{"compound": "SrPt2Ge2(30-2) surface", "space_group": "#14", "method": "r²SCAN", "work function [eV]": 3.84}